formula & symmetry & system & functional & result & expt. \\
\hline
BiRhScLi & F4̄3m & - & r2SCAN & average volume per atom 17 Å³ per atom & - \\
OsNbO4 & I41/a & - & r2SCAN & formation enthalpy -2.0 eV/atom & - \\
Y₂Sr₂CP₂ & Cm & - & r2SCAN & ρ 3.57 g/cm³; energy above the convex hull of competing phases 59 meV per atom; cohesion energy 4.82 eV/atom; N(EF) 0.18 per eV per atom & - \\
WTi₂Al₃La₄Ba₂O₁₈ & P1 & - & HSE06 & average volume per atom 12 Å³ per atom & - \\
VSb₃S₆ & C2/m & - & r2SCAN+rVV10 & computed minimum direct band gap 0.28 eV & - \\
Sr2MnOS3 & P1 & - & r2SCAN & average volume per atom 23 Å³ per atom & - \\
RuFeCaO₄ & P6₃mc & - & r2SCAN+U & computed bandgap 0.4 eV & - \\
AlGeSiTe & P3̄m1 & - & r2SCAN+rVV10 & bulk modulus B0 39 GPa & - \\
SnFeNiAgO₅ & Pmn2₁ & - & r2SCAN+U & largest site-resolved magnetic moment 3.73 Bohr magnetons & - \\
RuFeNiMgO₆ & R3 & - & r2SCAN & m_net per magnetic atom (spins free to rotate) 2.00 Bohr magnetons & - \\
ScHf3N5 & Cm & - & r2SCAN & computed minimum direct band gap 2.11 eV & - \\
BiPd₂Sc₅ & I4/mcm & - & r2SCAN & formation enthalpy -0.7 eV/atom & - \\
RhPt₃O₅ & P3̄m1 & - & r2SCAN & formation enthalpy -0.5 eV/atom & - \\
BaAg2MnO6 & P-1 & - & r2SCAN & largest site-resolved magnetic moment 2.45 Bohr magnetons; spontaneous magnetization 0.00 T; magnetic energy difference ΔE = E_other − EFM (lowest-energy other order) -9 meV per magnetic atom & - \\
RuLaSiO₅ & P2₁2₁2₁ & - & r2SCAN & average volume per atom 12 Å³ per atom & - \\
In₃Rh₄Ni & Im3̄m & double counting: fixed, bands: r2scan, kelvin: 600 & r2SCAN+DMFT at 600 K with a fixed double counting, paramagnetic & energy gap from paramagnetic DMFT 0.0 eV; largest long-lived local moment along one axis in paramagnetic DMFT 0.45 Bohr magnetons; maximum DMFT instantaneous local moment √⟨m_z²⟩ 1.15 Bohr magnetons & - \\
Zn₂NaRbSe₃ & C2/m & no spin & r2SCAN & ρ 4.15 g/cm³; cohesion energy 2.81 eV/atom & - \\
Ga₃Br₅ & C2/m & - & r2SCAN+rVV10 & formation enthalpy -0.8 eV/atom & - \\
Al₂MnBeO₆ & P2₁/c & - & HSE06 & magnetic moment 0.0 μB/atom & - \\
TiMo2In & Fm-3m & - & r2SCAN & formation enthalpy 0.3 eV/atom & - \\
(112̄0)-oriented GaMn₄Ge surface & P6̄m2 & - & r2SCAN & surface energy per unit area 1.3 J/m2 & - \\
pyrochlore WO₃ & - & - & G0W0@r2SCAN & minimum direct gap from r²SCAN-based G₀W₀ 4.16 eV; difference between the direct and fundamental band gaps (G0W0 from r2SCAN) 0.29 eV & WO3 (P21/c): smallest direct gap = 3.5 eV (direct optical gap, photoelectrochemical) \\
HfMg₂As & Pmm2 & - & r2SCAN+rVV10 & average volume per atom 21 Å³ per atom & - \\
ZrGaScZnN₄ & P3m1 & - & r2SCAN & formation enthalpy -1.3 eV/atom & - \\